Simulation summary

Q: What does r2SCAN+D3(BJ) give for Mg2ZnSi [Amm2]?
A: The theoretical band gap E$_{g}$ is 0.00 eV.

Task: estimate the HSE06 result for CuPd$_{2}$Zn [Fm$\bar{3}$m].
Answer: theoretical band gap E$_{g}$ 0.00 eV

Task: estimate the HSE06 result for NiCuP2 [P-3m1] (remark: without LO-TO splitting).
Answer: highest phonon wavenumber at q = 0 (without LO–TO splitting) 346 1/cm

Q: What does HSE06 give for Nb$_{5}$Ta [C2/m]?
A: The lowest Γ-point phonon frequency excluding acoustic modes (imaginary reported as negative) is 100.3 1/cm.

Q: What does PBEsol give for Al$_{2}$In$_{3}$SbTe$_{6}$ [C2/m]?
A: The volumetric mass density is 6.240 g cm⁻³, the mean NN distance is 2.932 Å, the a is 7.351 Å, the lattice constant b is 12.65 Å, the c-axis lattice parameter is 7.753 Å and the lattice parameter β (conventional cell) is 108.3 °.

Q: What does vdW-DF3-opt1 give for CdIr$_{4}$Si$_{2}$Sr$_{4}$Tl [I4mm]?
A: The electronic DOS in a window of about ±0.4 eV centered on the Fermi energy is 0.433 states/eV per atom.

Q: What does r2SCAN give for GaMoNbTi [P4mm]?
A: The electronic DOS in a window of about ±0.2 eV centered on the Fermi energy is 0.399 states/eV per atom, the average band velocity magnitude at E$_{F}$ is 3.241 10⁵ m/s, the unscreened plasma energy averaged over polarisation directions is 2.931 eV, the free-carrier plasma energy in the ab plane is 2.901 eV, the c-axis Drude plasma frequency is 2.991 eV and the bulk resistivity × MFP, directional mean is 23.16 10⁻¹⁶ Ω m².

Task: estimate the SevenNet-l3i5 (machine-learned potential) result for Co$_{3}$CuMnZr [R3m].
Answer: enthalpy of formation -0.11 eV/atom

Q: What does AM05 give for K$_{2}$Se$_{4}$TlV [I$\bar{4}$2m] (-2% uniaxial deformation along [001])?
A: The theoretical minimum direct band gap is 1.279 eV.

Task: estimate the PBEsol result for Co$_{2}$Gd$_{2}$GeSi$_{5}$ [Amm2].
Answer: a 5.735 Å, lattice constant b 5.728 Å, c-axis lattice parameter 9.527 Å, volumetric mass density 6.849 g cm⁻³ and mean NN distance 2.364 Å

Q: What does HSE06 give for Fe$_{3}$OsRu$_{2}$Ta$_{3}$Zn$_{3}$ [Imm2]?
A: The electronic DOS in a window of about ±0.4 eV centered on the Fermi energy is 0.306 states/eV per atom, the spin polarisation of the electronic states near the Fermi level is 32.62 % and the maximum spin magnetic moment on a single atom is 3.095 μ_B.

Task: estimate the r2SCAN+D3(BJ) result for rocksaline MgMoN$_{2}$ ((10$\bar{1}$0) plane strained biaxially by +4.5%, remaining dimensions unchanged).
Answer: low-frequency dielectric constant 17.7

Q: What does HSE06 give for N$_{4}$NbTa$_{2}$V [Pmm2]?
A: The enthalpy of formation is -1.26 eV/atom.

Task: estimate the PBEsol+DMFT result for Co$_{4}$FeMn [P6/mmm] (+2.4% uniaxial deformation along [0001]).
Answer: max. long-lived d moment (PM state) 2.062 μ_B, maximum short-time (τ = 0) d-shell moment 2.839 μ_B and mass enhancement m*/m 2.265

Q: What does LAK give for CuInGe [F-43m] (remark: doubtful: it includes the strain energy of another functional's geometry)?
A: The enthalpy of formation is 0.21 eV/atom.

Task: estimate the HSE06 result for HfZr2N2 [Immm].
Answer: theoretical band gap E$_{g}$ 0.00 eV